First-principles data

rev-vdW-DF2 predicts that the surface reaction TiF<sub>4</sub>* → TiF<sub>3</sub>* + F* on aluminum-terminated Al<sub>3</sub>Ti(110) precovered with 5.7 C<sub>2</sub>H<sub>5</sub>/nm² (1.4 nm² surface supercell) (remark: the barrier may be too high, as the path starts above the reactants' lowest state; the saddle has no imaginary mode on a rigid slab; the layer rearranges into a higher form than its reference, and a lower one may exist) has a stretched Ti-F bond length in the TS geometry (bond breaking) of 2.34 angstrom, a q<sub>Bader</sub>(ads) at the TS of -2.17 e and a ZPE(TS) − ZPE(reactant state) of -0.02 eV.